Within SG4, Pb substituting for In in Ba2In2O5 (C2/c) (1 in 8) is found to have a substitution energy of 1.56 eV.